Computed values

Q: What does DD-r2SCAN give for S replacing C in 4H-SiC (space group P6$_3$mc, #186) (in its lowest form at each charge) (remark: not checked against measurements)?
A: The (+/0) charge transition level above the VBM is 2.92 eV, the pressure derivative of the (+1/0) level position above the valence-band maximum is 6 meV/GPa and the rate of change with pressure of E$_C$ − E$_T$ for the (+1/0) level is -3 meV/GPa.
Experimentally, SiC (4H, P63mc) has a defect level below the conduction band of 275 meV (for S, donor, hexagonal site (assignment uncertain), Hall effect).

Q: What does PW6B95-D3(BJ)//ωB97X-D3(BJ) give for the gas-phase insertion TiCpCl3 + SiH2 → Ti(SiH2Cl)CpCl2 (remark: the same calculation in ωB97M-V missed its lab check on transition metals' reaction enthalpies)?
A: The enthalpy change from reactants to products at 298 K is -196.1 kJ/mol.

Task: estimate the ωB97M-V/SMD//B3LYP-D4 with 12 explicit outer waters plus a DLPNO-CCSD(T) correction found without them result for the reaction [NbOF$_2$(OH)$_2$(H$_2$O)]⁻(aq) ⇌ [NbOF$_2$(OH)$_3$]²⁻(aq) + H⁺(aq) (remark: the same calculation in ωB97M-V/SMD missed its lab check; the method's mean absolute error on like measurements is 1.9 log units).
Answer: acid dissociation exponent at 25 °C 8.6

Q: What does ωB97M-V/SMD//B3LYP-D4 give for the second transition state in the aqueous oxidation of the Si-Si bond of SiH2(OH)-SiH2OH (a cluster model of silicon) by H2O2 (3 further explicit waters, etchant at 1 mol/L, multistep oxidation; at this point: 2 H transfers)?
A: The WBI(Si–Si_leaving) is 0.91, the IAO-derived charge of the silicon center is 0.87 e and the leaving Si atom charge (IAO) is 0.71 e.